First-principles data

Within r²SCAN, Mg-Zr co-doped h-BN-like GaN (8.33% Mg, 8.33% Zr of cation sites), constrained to be planar (lattice-matched in plane to wurtzite (0001), biaxially strained by -2%, one SQS supercell (Ga40Mg4Zr4N48)) (remark: not checked against measurements) is found to have an energy relative to the wurtzite film of 530.5 meV per formula unit.
Within GGA-PBEsol, Zn-Hf co-doped h-BN-like AlN (8.33% Zn, 8.33% Hf of cation sites), constrained to be planar (lattice-matched in plane to wurtzite (0001), biaxially strained by -2%, one SQS supercell (Al40Zn4Hf4N48)) (remark: not checked against measurements) is found to have an energy relative to the wurtzite film of 470.2 meV per formula unit.